Calculated properties

[revPBE] Al₃InSb₄ (P4̄3m), P_Sb center, 1 in 16 (remark: doubtful: it includes the strain energy of another functional's geometry): substitution energy = -0.4 eV